First-principles data

compound	space group	theory	maximum ρλ over the transport axes [×10⁻¹⁶ Ω m²]
Ga3Zr4Hf2C3	C2/c	r²SCAN	71.5